Calculated properties

| formula | space group | system | functional | result |
|---|---|---|---|---|
| V7Cr | I4/mmm | - | HSE06 hybrid DFT | average DOS within approximately ±0.2 eV of the Fermi level 1.177 states/eV per atom |
| HfZr3Sb2P2 | P3m1, No. 156 | ε_biax = -1% in the (10-10) plane | HSE06 hybrid DFT | computed band-gap energy 0.00 eV |